Within r²SCAN+rVV10, bis(2,4-dimethylpentadienyl)ruthenium adsorbed on a full inhibitor layer of acetic acid (bound by AcOH → C2H3O2* + ½ H2; 7.6 per nm²) on clean Ru(0001) (1.57 nm² surface unit cell) (remark: not checked against measurements) is found to have an adsorption energy for molecular (undissociated) adsorption, negative if favourable of -0.53 eV.

Within HSE06-D3(BJ)//r²SCAN+rVV10, hydridodimethylaluminium adsorbed on methylated amorphous SiO2 (a model of SiOCH), with 2.8 Si-CH3 and 1.4 OH per nm² (1.45 nm² cell) (remark: not checked against measurements; one patch of a glass that a learned potential made; the slab may have a lower form) is found to have an adsorption energy for molecular (undissociated) adsorption, negative if favourable of -1.16 eV.

H2 adsorbed on amorphous Si3N4 with 4.3 NH2 and 4.3 NH per nm², carrying the product of N-H* + Ru(C6H6)(chd) → N-Ru(C6H6)(chd·H)* (1.16 nm² surface unit cell) was studied in rev-vdW-DF2//r²SCAN+rVV10 (remark: not checked against measurements; one patch of a glass that a learned potential made; the precursor's own reaction is doubtful; the slab has a lower form), where its adsorption energy for molecular (undissociated) adsorption, negative if favourable equals -0.14 eV.

Within rev-vdW-DF2//r²SCAN+rVV10, tricarbonyl(trimethylenemethane)ruthenium adsorbed on a full inhibitor layer of ethanol (bound by EtOH + OH* → C2H5O* + H2O; 5.4 per nm²) on a-Al2O3 (7.2 OH/nm²) (1.11 nm² surface unit cell) (remark: not checked against measurements; one patch of a glass that a learned potential made; the slab has a lower form) is found to have an adsorption energy for molecular (undissociated) adsorption, negative if favourable of -0.47 eV.

Within RPBE//r²SCAN+rVV10, trichloro(cyclopentadienyl)hafnium adsorbed on TiN(111) with a full monolayer of O at the next-layer N lattice sites and 1/3 ML H bonded to O (0.93 nm² surface unit cell) (remark: not checked against measurements) is found to have an adsorption energy for molecular (undissociated) adsorption, negative if favourable of 0.07 eV.

Within rev-vdW-DF2//r²SCAN+rVV10, tetrakis(dimethylamido)hafnium adsorbed on a full inhibitor layer of 2,2,6,6-tetramethyl-3,5-heptanedione (enol) (bound by Hthd → C11H19O2* + ½ H2; 1.3 per nm²), less one molecule per cell, on bare W(110) (1.48 nm² cell) (remark: not checked against measurements) is found to have an adsorption energy for molecular (undissociated) adsorption, negative if favourable of -2.72 eV.

Within r²SCAN+rVV10, (cyclopentadienyl)tris(dimethylamido)hafnium adsorbed on a full inhibitor layer of benzenethiol (bound by PhSH + OH* → C6H5S* + H2O; 4.2 per nm²) on a-HfO2 (6.7 OH/nm²) (1.19 nm² surface unit cell) (remark: not checked against measurements; one patch of a glass that a learned potential made) is found to have an adsorption energy for molecular (undissociated) adsorption, negative if favourable of -0.82 eV.